| formula | symmetry | system | method | remark | result |
|---|---|---|---|---|---|
| Al2Ga2As2O9 | Pbam, no. 55 | arsenic-site germanium (GeAs) | r2SCAN with HSE06 band edges | - | unpaired electrons (charge +1) 0.00; unpaired electrons (charge 0) 1; unpaired electrons (charge -1) 0.00 |
| La2LiHO3 | Immm, no. 71 | (101)-oriented surface, terminated by half a layer of LiO, with O beneath, from the bulk band edges | r2SCAN | - | electron affinity 2.26 eV |
| BaB2Se6 | Cmce, no. 64 | selenium-site phosphorus (PSe), at (x, y, z) = (0.21, 0.19, 0.59), Wyckoff 16g | HSE06 | - | transition level above valence band (+1/0) 0.87 eV; transition level below conduction band (+1/0) 1.84 eV; transition level above valence band (0/-1) 1.17 eV; transition level below conduction band (0/-1) 1.54 eV |
| SnRhS | P2_1/c, no. 14 | sulfur-site fluorine (FS), at the allowed chemical potentials that minimize its formation energy | r2SCAN with HSE06 band edges | further charges may be stable | formation energy with Fermi level in mid gap 1.60 eV |